{"compound": "pristine TiN(100)", "system": "MoCl5 adsorbed on a full inhibitor layer of diethyl disulfide (bound by Et2S2 → 2 C2H5S*; 2.8 per nm²), lateral cell area: 1.78 nm²", "method": "r2SCAN+rVV10", "remark": "its electronic state is in doubt; the adsorbed precursor is ionized, so this holds only at about one per cell", "smallest separation between an Cl atom of the molecule and an S atom of an inhibitor [angstrom]": 3.41, "z(Mo, precursor) − z(top heavy atom, undisturbed layer) [angstrom]": 2.0, "net Bader charge on the adsorbed molecule [e]": -0.77}